compound  case  method  remark  result
amorphous InGaZnO4 of low density (5.24 g/cm³)  Ga atom (bonded to 4 O; 2.89 Å from the defect) at an O vacancy holding one H (charge +1; as H on metal; the missing O was bonded to 1 In, 1 Ga and 1 Zn; nearest metals Zn at 1.9 Å, In at 2.2 Å, Zn at 2.7 Å, Ga at 2.9 Å and In at 3.2 Å)  r2SCAN meta-GGA  not checked against measurements; a learned potential made the glass; without the cell's charged background, about 0.2 eV higher per unit of positive charge; with the core hole its sign may differ  initial-state gallium 1s core-electron binding energy minus its mean value in the film without defects 0.38 eV; initial-state contribution to the Ga 1s binding energy shift, referenced to the same atom with no defect present 0.16 eV
amorphous oxide with a metal composition of In:Ga:Zn = 1:3:2  O atom (bonded to 2 In and 1 Ga; 2.96 Å from the defect) at interstitial H (charge -1; as a hydroxyl; nearest metals Ga at 2.4 Å, Ga at 2.5 Å, Ga at 2.5 Å, Ga at 2.7 Å and In at 3.3 Å)  r2SCAN meta-GGA  such values missed their lab check; a learned potential made the glass; it may ionize in a larger cell; metals trap two of the electrons, and in HSE06 such forms are almost never as stable as charge +1  ¹⁷O C_Q 4.94 MHz; EFG tensor asymmetry 0.56